First-principles data

Compound & Symmetry & System & Functional & Calculated band-gap energy [eV] \\
\hline
Ag1 Pd1 Sc2 & P4/mmm & (110) face, 7.0 Å thick film & HSE06 hybrid DFT & 0.00 \\
Co5 Cu1 Ti4 & P4/mmm & (110) face, 8.4 Å thick film & HSEsol & 0.00 \\
Ir1 Ni3 Pt3 & R$\bar{3}$ & (0001) face, 8.6 Å thick film & r2SCAN meta-GGA & 0.00 \\
Cu3 La2 O6 Y1 & C2/m & (110) face, 10.8 Å thick film & DFT (PBEsol) & 2.28 \\
Ag1 Au1 Mg1 Y1 & F$\bar{4}$3m & (110) face, 4.9 Å thick film & HSE12+SOC & 0.00 \\
Sr2Pd & I4/mcm & (101) surface, 10.1 Å film & HSE06 hybrid DFT & 0.00 \\
Al3 Zr5 & I4/mcm & (101) face, 12.0 Å thick film & HSE06 hybrid DFT & 0.00 \\
Cd2 Se1 Te2 Zn1 & Cmc2$_{1}$ & - & r2SCAN+D3(BJ)-ATM & 1.35 \\
SiS2 & Pna21 & (010) surface, 11.6 Å film & r2SCAN meta-GGA & 3.02 \\
Co2 Pd1 & P$\bar{6}$2m & (10$\bar{1}$0) face, 15.5 Å thick film & HSEsol & 0.00 \\
ordered Sr$_{3}$Si$_{0.5}$Ge$_{0.5}$N$_{3}$ & R3 & - & HSE06 hybrid DFT & 0.76 \\
Ca3 In1 N3 & Cmcm & (001) face, 12.5 Å thick film & vdW-DF-C09 & 0.36 \\